DFT results

Crystal, Space group, Functional, Remark, Bulk modulus K [GPa]
ZnCdHgSe2Te, Cm, Stillinger-Weber (force field), -, 53
Ga3Al2Bi2Sb3, C2, PET-OMat-S (machine-learned potential), -, 41
Hf2Ti2Al3, P6/mmm, HSE06, -, 118
rhombohedral MnPdO2, "R-3m, No. 166", PBEsol, doubtful, 197
Cd3Hg3S2Se4, P1, MACE-MPA-0 (machine-learned potential), -, 42
monoclinic Zn2HgCdTe2Se2, "P2, No. 3", PBE0, -, 49
tetragonal InPt6Ge, "P4/mmm, No. 123", HSE06, -, 229
tetragonal NiFe2Hf3, "P4/mmm, No. 123", MACE-MPA-0 (machine-learned potential), -, 134
cubic Cd4SeO3, "P-43m, No. 215", PET-OMat-S (machine-learned potential), -, 74
tetragonal IrCa2H5, "I4mm, No. 107", SOGGA, -, 56
tetragonal FeLiCl4, "I-4, No. 82", PBEsol, -, 4
monoclinic CdZnBe2Te4, "Pm, No. 6", PBEsol, -, 52
monoclinic Pt5Pd3B4, "Cm, No. 8", MACE-MPA-0 (machine-learned potential), doubtful: it relaxed to a cell whose proportions differ from the given one's by over 8%, 209
orthorhombic IrTi3, "Immm, No. 71", MACE-MPA-0 (machine-learned potential), -, 164
monoclinic SnSi3, "P2/m, No. 10", PBEsol, -, 73
orthorhombic BiGa2PO8, "Cmmm, No. 65", PBEsol, -, 190
rhombohedral VAg3SSe3, "R3m, No. 160", PET-OMAD-S+D3(BJ) (machine-learned potential), -, 29
In3Ga2AsSb4, R3m, PET-OMAD-S (machine-learned potential), -, 44
HfZrGe2O8, I-4m2, MACE-MPA-0 (machine-learned potential), -, 194
tetragonal In2AuSrGe, "I4mm, No. 107", PBEsol, -, 61
SrCaCu2Ga2, P-3m1, PET-OMAD-S (machine-learned potential), -, 45
monoclinic Al2GaAs2Sb, "Cm, No. 8", PET-OMat-S (machine-learned potential), -, 58
trigonal Pt2HfSe5Te, "P3m1, No. 156", rVV10, -, 42
Li2Au2TiS4, I-42m, PBEsol, -, 38